Q: What does r²SCAN give for Ni₈Zr₇Sb₈ in F4̄3m?
A: The net spin moment is 0.0 μB/atom.

Q: What does the study of adsorption in HSE06+D4 (starting from r²SCAN's structures) give for the (100) surface of La6ZnSnN2 in Fm-3m?
A: The hydrogen adsorption energy E_ads at the HSE06-D4 level is -1.12 eV, the nitrogen adsorption energy E_ads at the HSE06-D4 level is -2.62 eV and the HSE06-D4 adsorption energy of H relative to that of N is 1.50 eV.

Task: estimate the r²SCAN result for the (100) face of indium nitride in Pnnm.
Answer: γ_surf 1.3 J/m^2

Task: estimate the r²SCAN+rVV10 result for 1T-germanium disulfide in P3̄m1.
Answer: theoretical density 3.82 g/cm³, E_compound − E_competing phases 114 meV/atom and cohesive energy (E_coh) 3.69 eV atom⁻¹
Experimentally, GeS2 (orthorhombic, Fdd2) has a density of 2.94 g/cm³ (single crystal). Experimentally, GeS2 (phase not stated) has a cohesive energy of 3.63 eV per atom (heats of formation).

Q: What does r²SCAN give for the (110) face of CsGe in P4̄3n?
A: The γ_surf is 0.2 J/m^2.

Q: What does r²SCAN give for the (30-32) surface of Cu2Ga in P-62m?
A: The γ_surf is 1.2 J/m^2.

Q: What does HSE06 give for ScVO3 in R-3 (remark: the magnetic order is undecided)?
A: The net spin moment is 0.0 μB/atom.

Q: What does DD-r²SCANH with spin-orbit coupling give for ReNbO₆ in P2₁/m?
A: The lowest direct band-to-band transition energy minus band gap in DD-r2SCANH is 0.00 eV.